SevenNet-l3i5 (machine-learned potential) gives H replacing O in B1 barium oxide (1 in every 16 substituted) a ΔE_sub of 3.6 eV.
rVV10 gives a 2D sheet of titanium tin selenide TiSn4Se10 in C2/m (1-layer slab) a cleavage energy Ecl of 0.4 J m⁻².
r²SCAN gives Ca replacing Gd in gadolinium tin sulfide Gd2SnS5 in Pbam (1 in every 8 substituted) a ΔE_sub of 1.6 eV.
r²SCAN gives a neutral S monovacancy (site 2 of 2) in Zn7S3Te4 in Imm2 (28-atom supercell, referenced to the pure elements) an E_f of 3.6 eV.
mTASK gives the radium cadmium phosphide RaCd2P2 in I4/mmm an average electron effective mass of 0.27 m_0.
HISS predicts that Ru replacing Ge in copper germanium sulfide in Cm (1 in every 5 substituted) has a DOS within ~0.4 eV of EF of 0.020 states/eV per atom.
GGA-PBEsol predicts that strontium metavanadate in C2/m (remark: doubtful) has an average electron effective mass of 1.76 m_0.
HSE12 predicts that a (11-20) slab of Ba-Sr-Zn-Al compound BaSrZnAl in R3m (8.9 Å thick) (remark: doubtful: it includes the strain energy of another functional's geometry) has an E_surf of 0.6 J m⁻².
MACE-MPA-0 (machine-learned potential) predicts that a neutral Sc monovacancy (12-fold site) in scandium iridium antimonide Sc6IrSb2 in P31m (27-atom supercell, referenced to the pure elements) has an E_f of 1.8 eV.
GGA-PBEsol gives a neutral Sb monovacancy (site 5 of 7) in indium gallium aluminum antimonide In3Ga2Al2Sb7 in Cm (42-atom supercell, referenced to the pure elements) (remark: doubtful) an E_f of 1.9 eV.
HSE gives the (11-20) surface of BaCaZn2Sn2 in P-3m1 (7.0 Å film) (remark: doubtful: it includes the strain energy of another functional's geometry) an E_surf of 0.7 J m⁻².
TASK predicts that a (110) slab of beryllium thallium chloride BeTlCl3 in C2/m (13.5 Å thick) has an IP of 7.4 eV.
GGA-PBEsol gives a neutral Ir monovacancy (11-fold site) in Zr-Ir compound ZrIr in P2_1/m (32-atom supercell) a DOS within ~0.4 eV of EF of 0.515 states/eV per atom.
GGA-PBEsol gives ZrTi4Co in P4/mmm (remark: without LO-TO splitting) a highest optical phonon frequency at Γ of 304 cm⁻¹.
GGA-PBEsol gives the lead cadmium sulfide Pb4CdS5 in I4 an E_form of -0.5 eV atom⁻¹.
OFR2 predicts that a neutral Pb interstitial in PbSn4Te5 in C2/m (30-atom cell) has a calculated energy separation between the highest filled and lowest empty states of 0.000 eV.
HSE predicts that the (100) surface of ZrNiCuSi2 in I-4m2 (7.4 Å film) has an electron work function of 4.4 eV.
Experiment gives bulk AgAlTe2 (I-42d) a band gap of 2.27 eV. GGA-PBEsol predicts that the silver aluminum telluride (010) surface in Pmn2_1 (8.8 Å thick) has a calculated energy gap of 0.7 eV.
HISS predicts that Sn3S5Se in P31m has a calculated energy gap of 2.6 eV.
GGA-PBEsol gives the (100) surface of BaAg2Al2 in P4/nmm (9.2 Å film) an electron work function of 3.4 eV.
r2SCAN+rVV10 gives the (110) surface of Ti3FeN in Cmcm (5.7 Å film) a DOS within ~0.2 eV of EF of 0.703 states/eV per atom.
GGA-PBEsol predicts that the Ga5NP3As (11-20) surface in R3m (5.6 Å thick) has an electron affinity χ of 4.8 eV.
HSE03 gives the hafnium tantalum selenide HfTaSe in P4/nmm a calculated energy gap of 0.0 eV.
HISS gives Ag2Cu in P3m1 a DOS within ~0.4 eV of EF of 0.216 states/eV per atom.
PBEsol+DMFT predicts that Ti substituting for Cu in stannite Cu2ZnGeS4 in I-42m (1 in 10) has a largest lasting magnetic moment of any d shell in the paramagnetic regime of 1.725 Bohr magnetons and a largest unscreened (instantaneous) d-shell local moment of 2.053 Bohr magnetons.
HSE predicts that the barium nickel germanide BaNiGe in Pnma (remark: doubtful: it includes the strain energy of another functional's geometry) has an E_form of -0.5 eV atom⁻¹.
GGA-PBEsol predicts that NbVMo2B4 in Amm2 has a DOS within ~0.2 eV of EF of 0.438 states/eV per atom, a G_Hill of 213.2 GPa, a VRH Young's modulus of 518.6 GPa, a VRH Poisson's ratio of 0.216, a longitudinal wave speed cL in a polycrystal of 8.700 km/s and a polycrystalline transverse sound velocity of 5.236 km/s.
GGA-PBEsol gives Fe replacing Al in delafossite copper aluminum oxide in R-3m (1 in every 16 substituted) a cell spin magnetic moment of 5 Bohr magnetons and a maximum local spin moment of 3.811 Bohr magnetons.
GGA-PBEsol gives Cs2IrCl4I2 in I4/mmm a DOS within ~0.4 eV of EF of 0.847 states/eV per atom, a spin polarization near the Fermi level of -5.90 % and a maximum local spin moment of 0.176 Bohr magnetons.
WC gives Ba replacing Sr (11-fold site) in strontium tin antimonide Sr3Sn4Sb in I4/mcm (1 in every 12 substituted) a DOS within ~0.4 eV of EF of 0.484 states/eV per atom.
r²SCAN gives a (0001) slab of Pd-Ag compound Pd2Ag7 in P-31m (6.9 Å thick) (remark: doubtful) a DOS within ~0.2 eV of EF of 0.442 states/eV per atom.
HSE gives a neutral Pt monovacancy (site 3 of 3) in Pt-In compound Pt3In in C2/m (Pt-rich limit, 32-atom supercell) (remark: doubtful: it includes the strain energy of another functional's geometry) an E_f of 1.0 eV.